DFT results

formula; space group; system; method; remark; result
AuCu3-type ScIn3; -; (111) surface, film 7.7 angstroms in thickness; GGA-PBE; doubtful: it includes the strain energy of another functional's geometry; surface energy 0.6 J/m²
VF2; P42/mnm; -; GGA-PBE; -; maximum atom-resolved spin moment 2.699 μ_B
In2GaAlSb4; P3m1; (11-20) surface, 8.9 Å film; DFT-LDA; -; calculated minimum vertical band gap 1.202 eV
cubic ZnS; -; nitrogen dopant on a sulfur site, on 1 of 16 sublattice sites; r²SCAN; -; "lattice constant a 5.330 Å; average of the 4 shortest interatomic distances from the doping site 1.954 Å; relative variation of the volume per atom -3.268 %"
hexagonal Tl; P63/mmc; (0001) surface, film 13.9 angstroms in thickness; PBEsol+SOC; -; D(E) averaged from about 0.2 eV below to about 0.2 eV above E_F 0.505 states/eV per atom
tetragonal HfWTe8; P422; (100) surface, film 19.8 angstroms in thickness; GGA-PBEsol; doubtful: it includes the strain energy of another functional's geometry; surface energy 0.2 J/m²
trigonal HfSTe; P3m1; freestanding sheet, layer count 1; PBE+D3(BJ); -; formation energy from the elements -1.1 eV atom⁻¹
gamma-GaSe; R3m; neutral selenium on the gallium site (site 2 of 2), biaxially strained by -1% in the (0001) plane, cell of 28 atoms; PBE+D3(BJ); -; "average nearest-neighbor outward relaxation at the defect site 0.197 Å; maximum host-atom displacement 0.335 Å"
β-Na3SbS4; -; (001) surface, film 17.8 angstroms in thickness; HSE06@PBE; -; ionization potential 6.9 eV
Na2CuW2O8; P-1; -; SevenNet-0 (machine-learned potential); -; V/N 13 Å3/atom
BN; P-6m2; sheet, 3 layers; PET-OMat-S (machine-learned potential); doubtful: it includes the strain energy of another functional's geometry; cleavage energy E_cl -0.1 J/m²
CdBe4Se5; I-4m2; (100) surface, 5.6 Å film; GGA-PBEsol; -; "average nearest-neighbor distance 2.234 Å; distance between the top and bottom atomic planes of the slab 4.379 Å; shortest interatomic distance 2.173 Å"
orthorhombic CoNi2Si6; Immm; (100) surface, film 7.6 angstroms in thickness; DFT-LDA; -; vacuum work function 5.1 eV
rhombohedral Mn3IrN; R-3m; -; DFT-LDA; not the ground state; net magnetization 1.2 Bohr magnetons per atom
hexagonal LiGaGe; P63mc; (11-20) surface, film 4.2 angstroms in thickness; DFT-LDA; -; ionization potential 3.7 eV
C49 HfSi2; Cmcm; (100) surface, 9.1 Å film; GGA-PBEsol; -; surface energy 2.1 J/m²